encounter complex for gas-phase conversion of SiCl(CH₃)₃ and Al(CH₃)₃ into Si(CH₃)₄ and Al(CH₃)₂Cl by ligand exchange, S = 0 by PW6B95-D3(BJ)//ωB97X-D3(BJ) (remark: not checked against measurements) -> enthalpy change from the free reactants at 298 K -37.0 kJ/mol
the reactant complex of the gas-phase abstraction Ir(MeCp)(chd) + OH → Ir(cyclo[C(CH2)CHCHCHCH])(chd) + H2O, doublet; chd: 1,3-cyclohexadiene by ωB97M-V//ωB97X-D3(BJ) (remark: not checked against measurements) -> enthalpy change from the free reactants at 298 K -66.6 kJ/mol
entrance complex for the RuOF₃ + SiCl₃F abstraction channel of the gas-phase RuOF₄ + SiCl₃ reaction, multiplicity: doublet by r2SCAN-D4//ωB97X-D3(BJ) (remark: not checked against measurements) -> enthalpy change from the free reactants at 298 K -16.9 kJ/mol
reactant complex (RC) for the ligand-exchange reaction ZrF₄ + SiH₃N(CH₃)₂ → Zr(N(CH₃)₂)F₃ + SiH₃F in the gas phase, S = 0 by PW6B95-D3(BJ)//ωB97X-D3(BJ) (remark: not checked against measurements) -> enthalpy change from the free reactants at 298 K -82.0 kJ/mol
prereaction complex for gas-phase formation of MoO₂(HCOO)Cl and HCl from MoO₂Cl₂ and HCOOH by protonolysis, S = 0 by PBE0-D3(BJ)//ωB97X-D3(BJ) (remark: not checked against measurements) -> enthalpy change from the free reactants at 298 K -37.9 kJ/mol
the product complex of the gas-phase protolysis CoCp(CO)2 + HI → CoI(CO)2 + CpH, singlet by PW6B95-D3(BJ)//ωB97X-D3(BJ) (remark: not checked against measurements) -> enthalpy change from the free reactants at 298 K -19.9 kJ/mol
the product complex of the gas-phase ligand exchange VOCl3 + Zn(C2H5)2 → VO(C2H5)Cl2 + Zn(C2H5)Cl, singlet by PBE0-D3(BJ)//ωB97X-D3(BJ) (remark: not checked against measurements) -> enthalpy change from the free reactants at 298 K -90.5 kJ/mol
reactant complex of the gas-phase reaction Mo(cyclo[CH2CHCHCHCHCHCH])(CO)2 + SiH3OH → MoH(cyclo[CH2CHCHCHCHCHCH])(OSiH3)(CO)2, singlet; second reactant: a molecular model of a lone silanol, in its smallest model; surface modeled: silica by r2SCAN-D4//ωB97X-D3(BJ) (remark: not checked against measurements) -> enthalpy change from the free reactants at 298 K -106.7 kJ/mol
the reactant complex of the gas-phase ligand exchange MoF6 + AlI3 → MoF5I + AlFI2, singlet by PBE0-D3(BJ)//ωB97X-D3(BJ) (remark: not checked against measurements) -> enthalpy change from the free reactants at 298 K -35.9 kJ/mol
the product complex of the gas-phase protolysis RhF6 + N2H4 → Rh(NH2NH)F5 + HF, quartet by ωB97M-V//ωB97X-D3(BJ) (remark: not checked against measurements) -> enthalpy change from the free reactants at 298 K -367.7 kJ/mol
complex of WHCl₅ with Al(CH₃)₂Cl formed when WCl₆ and AlH(CH₃)₂ exchange ligands in the gas phase, S = 0 by PBE0-D3(BJ)//ωB97X-D3(BJ) (remark: not checked against measurements) -> enthalpy change from the free reactants at 298 K -152.5 kJ/mol
intermediate of the gas-phase reaction Hf(CH3O)3Cp + cyclo[OSiH2OSiH2] → Hf(OSiH2OSiH2OCH3)(CH3O)2Cp, singlet, with both the old and the new bonds; second reactant: a molecular model of a siloxane ring of two Si; surface modeled: silica by ωB97M-V//ωB97X-D3(BJ) (remark: not checked against measurements) -> enthalpy change from the free reactants at 298 K -113.1 kJ/mol
reactant complex of the gas-phase reaction Si(CH3)2(N(CH3)2)2 + Si(NH2)(OSiH3)3 → Si(CH3)2(N(CH3)2)(NHSi(OSiH3)3) + HN(CH3)2, singlet; second reactant: a molecular model of an amino group on oxide; surface modeled: silicon oxynitride by r2SCAN-D4//ωB97X-D3(BJ) (remark: not checked against measurements) -> enthalpy change from the free reactants at 298 K -31.7 kJ/mol
the reactant complex of the gas-phase oxidative addition RhCl(PF3)2 + HI → RhHClI(PF3)2, singlet by PW6B95-D3(BJ)//ωB97X-D3(BJ) (remark: not checked against measurements) -> enthalpy change from the free reactants at 298 K -78.5 kJ/mol
reactant complex of the gas-phase reaction Ru(C2H5)Cp(CO)2 + Si(OH)(OSiH3)3 → RuCp(OH)(CO)2 + Si(OSiH3)3(CH2CH3), singlet; second reactant: a molecular model of a lone silanol; surface modeled: silica by PBE0-D3(BJ)//ωB97X-D3(BJ) (remark: not checked against measurements) -> enthalpy change from the free reactants at 298 K -31.1 kJ/mol
the reactant complex of the gas-phase protolysis TiI4 + N2H4 → Ti(NH2NH)I3 + HI, singlet by PBE0-D3(BJ)//ωB97X-D3(BJ) (remark: not checked against measurements) -> enthalpy change from the free reactants at 298 K -85.1 kJ/mol
reactant complex of the gas-phase abstraction Pt(CH3)2(cod) + OH → Pt(cyclo[CH2CH2CHCHCH2CHCHCH])(CH3)2 + H2O, doublet; cod: 1,5-cyclooctadiene by PBE0-D3(BJ)//ωB97X-D3(BJ) (remark: not checked against measurements) -> enthalpy change from the free reactants at 298 K -77.1 kJ/mol
complex of Sn(CH₃)Cl₃ with Al(CH₃)₂Cl formed when SnCl₄ and Al(CH₃)₃ exchange ligands in the gas phase, S = 0 by r2SCAN-D4//ωB97X-D3(BJ) (remark: not checked against measurements) -> enthalpy change from the free reactants at 298 K -157.8 kJ/mol
reactant complex of the gas-phase reaction Ru(chd)(CO)2 + Si(OH)3(Si(OH)3) → Ru(Si(OH)3)2(chd)(CO)2, singlet; second reactant: a molecular model of an oxygen vacancy, which is an Si-Si bond; surface modeled: silica; chd: 1,3-cyclohexadiene by PBE0-D3(BJ)//ωB97X-D3(BJ) (remark: not checked against measurements) -> enthalpy change from the free reactants at 298 K -70.1 kJ/mol
reactant complex of the gas-phase abstraction Ni(acac)2 + CH3 → Ni(CH3C(O)CHC(CH2)O)(acac) + CH4, quartet; acac: acetylacetonate by PW6B95-D3(BJ)//ωB97X-D3(BJ) (remark: not checked against measurements; a ground state's spin is unsure) -> enthalpy change from the free reactants at 298 K -7.8 kJ/mol
encounter complex for gas-phase conversion of RhF₆ and BH₃ into RhHF₅ and BH₂F by ligand exchange, on the quartet potential energy surface by PBE0-D3(BJ)//ωB97X-D3(BJ) (remark: not checked against measurements) -> enthalpy change from the free reactants at 298 K -208.2 kJ/mol
complex of RuHF₄ with SiH₃SiH₂F formed when RuF₅ and Si₂H₆ exchange ligands in the gas phase, on the quartet potential energy surface by r2SCAN-D4//ωB97X-D3(BJ) (remark: not checked against measurements) -> enthalpy change from the free reactants at 298 K -192.7 kJ/mol
complex of WCl₅I with AlClI₂ formed when WCl₆ and AlI₃ exchange ligands in the gas phase, S = 0 by PW6B95-D3(BJ)//ωB97X-D3(BJ) (remark: not checked against measurements) -> enthalpy change from the free reactants at 298 K -68.1 kJ/mol
the reactant complex of the gas-phase reaction CoCp(CO) + Si(NH2)4 → CoH(NHSi(NH2)3)Cp(CO), triplet; second reactant: a molecular model of an amino group; surface modeled: silicon nitride by PBE0-D3(BJ)//ωB97X-D3(BJ) (remark: not checked against measurements) -> enthalpy change from the free reactants at 298 K -61.2 kJ/mol